Calculated properties

With r2SCAN+D3(BJ), we obtain for the (110) cubic BiAgSr surface [F-43m] (5.0 Å thick) a surface energy γ of 0.75 J/m^2.